post-reaction complex for the gas-phase ligand metathesis ReCl5 + Zn(C2H5)2 → Re(C2H5)Cl4 + Zn(C2H5)Cl, triplet by ωB97X-D3(BJ) -> Re-Cl distance (bond that the reaction breaks) 2.47 Å, Re-Cl Mayer bond order (bond that the reaction breaks) 0.62, Zn-C distance (bond that the reaction breaks) 4.19 Å, Zn-C Mayer bond order (bond that the reaction breaks) 0.00, Re-C distance (bond that the reaction forms) 2.11 Å, Re-C Mayer bond order (bond that the reaction forms) 0.92
entrance-channel complex of the gas-phase ReCl5 + Si2H6 → Re(SiH3)Cl4 + SiH3Cl silylation, triplet by ωB97X-V -> Re-Cl distance (bond that the reaction breaks) 2.26 Å, Re-Cl Mayer bond order (bond that the reaction breaks) 1.11, Si-Si distance (bond that the reaction breaks) 2.34 Å, Si-Si Mayer bond order (bond that the reaction breaks) 0.93, Re-Si distance (bond that the reaction forms) 3.31 Å, Re-Si Mayer bond order (bond that the reaction forms) 0.17